First-principles data

## wurtzite GaN (P63mc), point defect Ni_Ga, charge -1, spin 1, about C1 symmetry, nucleus: N with 3 Ga at 1.90 to 1.92 Å and 1 Ni at 2.01 Å, 2.01 Å from the atom with the most spin, the lower in isotropic coupling's size of 2 such
DD-PBE0 on HSE06 geometries results
isotropic hyperfine parameter A_iso of ¹⁴N: 6.44 MHz
b(¹⁴N) in A∥ = a + 2b: 1.68 MHz
quadrupolar coupling constant CQ for nitrogen-14: -0.93 MHz
local spin population from Voronoi analysis: 0.066 electrons

## β-Si3N4 (P63/m), (O_i + Al_Si) complex, charge +1, spin 1, about C1 symmetry, nucleus: N with 3 Si at 1.74 to 1.76 Å, 2.8 Å from the atom with the most spin
HSE06 results
isotropic hyperfine parameter A_iso of ¹⁴N: 4.56 MHz
b(¹⁴N) in A∥ = a + 2b: 3.99 MHz
quadrupolar coupling constant CQ for nitrogen-14: -0.98 MHz
η: 0.10
local spin population from Voronoi analysis: 0.142 electrons
Ns↑ − Ns↓ in the atom's PAW sphere: 0.005 electrons